How well do first-principles methods describe Ge5As2Te8 (P-3m1)?

Density
- experiment: 6.3 g/cm³ (trigonal, X-ray density)
- calculated, r2SCAN+D4: 6.3 g/cm³
- calculated, r2SCAN+rVV10: 6.33 g/cm³